Calculated properties

crystal; space group; functional; remark; result
In3AlGa2P5Bi; Cm; PET-OMAD-S+D3(BJ) (machine-learned potential); -; "arithmetic mean of the Voigt and Reuss shear moduli 28.27 GPa; polycrystalline Young's modulus (Hill) 74.48 GPa; maximum zone-centre vibrational frequency of the computational cell 421.3 cm^-1; mixing enthalpy with respect to Cm In₃Al₃P₅Bi and Cm In₃Ga₃P₅Bi -9.838 meV/atom; VRH Poisson's ratio 0.317; longitudinal wave speed cL in a polycrystal 4.542 km s⁻¹"
LiYBr₄; C2/m; PET-MAD-S 1.6+D3(BJ) (machine-learned potential); -; "arithmetic mean of the Voigt and Reuss shear moduli 8.49 GPa; polycrystalline Young's modulus (Hill) 21.22 GPa; VRH Poisson's ratio 0.249"
rubidium tetrachlorozincate; I4/mmm; PET-MAD-S 1.6 (machine-learned potential); -; "arithmetic mean of the Voigt and Reuss shear moduli 11.47 GPa; polycrystalline Young's modulus (Hill) 29.57 GPa; single-crystal elastic constant C11 41.72 GPa; single-crystal elastic constant C12 9.12 GPa; single-crystal elastic constant C13 16.24 GPa; single-crystal elastic constant C33 44.88 GPa"
InGa₄AlSb₆; P3m1; PET-MAD-S 1.6 (machine-learned potential); -; "arithmetic mean of the Voigt and Reuss shear moduli 27.53 GPa; polycrystalline Young's modulus (Hill) 69.31 GPa; single-crystal elastic constant C11 88.71 GPa; single-crystal elastic constant C12 31.41 GPa; single-crystal elastic constant C13 21.80 GPa; single-crystal elastic constant C33 103.5 GPa"
Cd₂HgSe₂Te; Cm; PET-OMAD-S (machine-learned potential); -; "arithmetic mean of the Voigt and Reuss shear moduli 13.72 GPa; polycrystalline Young's modulus (Hill) 37.47 GPa; VRH Poisson's ratio 0.365; longitudinal wave speed cL in a polycrystal 3.155 km s⁻¹; polycrystalline shear wave velocity 1.452 km s⁻¹; elastic Debye temperature θD 156.3 K"
Mg₂ZnCdSe₄; I4̄; MACE-MPA-0 (machine-learned potential); -; "arithmetic mean of the Voigt and Reuss shear moduli 18.16 GPa; polycrystalline Young's modulus (Hill) 48.20 GPa; single-crystal elastic constant C11 60.12 GPa; single-crystal elastic constant C12 39.21 GPa; single-crystal elastic constant C13 39.64 GPa; single-crystal elastic constant C33 61.00 GPa"
Cs₄TeSe; P4/mmm; DFT-PBEsol; -; "arithmetic mean of the Voigt and Reuss shear moduli 4.81 GPa; polycrystalline Young's modulus (Hill) 12.77 GPa; single-crystal elastic constant C11 18.44 GPa; single-crystal elastic constant C12 9.89 GPa; single-crystal elastic constant C13 8.53 GPa"
Sc3TlIn2Te6; C2/m; PET-OMat-S (machine-learned potential); -; "arithmetic mean of the Voigt and Reuss shear moduli 20.54 GPa; polycrystalline Young's modulus (Hill) 50.83 GPa; maximum zone-centre vibrational frequency of the computational cell 227.5 cm^-1; mixing enthalpy with respect to R3̄m ScInTe₂ and R3̄m ScTlTe₂ 0.985 meV/atom; VRH Poisson's ratio 0.237; longitudinal wave speed cL in a polycrystal 3.190 km s⁻¹"
Ba₂Pd₂TeSe; C2/m; SevenNet-0 (machine-learned potential); -; "arithmetic mean of the Voigt and Reuss shear moduli 16.76 GPa; polycrystalline Young's modulus (Hill) 45.57 GPa; maximum zone-centre vibrational frequency of the computational cell 120.6 cm^-1; mixing enthalpy with respect to P63/mmc BaPdTe and P63/mmc BaPdSe 5.175 meV/atom; VRH Poisson's ratio 0.359; longitudinal wave speed cL in a polycrystal 3.371 km s⁻¹"
K₂Rb₂SeSO₆; P3m1; SevenNet-0 (machine-learned potential); -; "arithmetic mean of the Voigt and Reuss shear moduli 6.45 GPa; polycrystalline Young's modulus (Hill) 17.64 GPa; single-crystal elastic constant C11 44.69 GPa; single-crystal elastic constant C12 18.65 GPa; single-crystal elastic constant C13 13.65 GPa; single-crystal elastic constant C33 26.23 GPa"
Cd₃MgS₃Te; P3m1; DFT-PBEsol; -; "arithmetic mean of the Voigt and Reuss shear moduli 15.65 GPa; polycrystalline Young's modulus (Hill) 42.73 GPa; single-crystal elastic constant C11 76.27 GPa; single-crystal elastic constant C12 44.14 GPa; single-crystal elastic constant C13 38.16 GPa; single-crystal elastic constant C33 82.46 GPa"
YMn₂Pb₂; I4/mmm; PET-OMat-S (machine-learned potential); not the ground state; "arithmetic mean of the Voigt and Reuss shear moduli 22.41 GPa; polycrystalline Young's modulus (Hill) 58.08 GPa; single-crystal elastic constant C11 66.86 GPa; single-crystal elastic constant C12 43.50 GPa; single-crystal elastic constant C13 30.62 GPa; single-crystal elastic constant C33 84.26 GPa"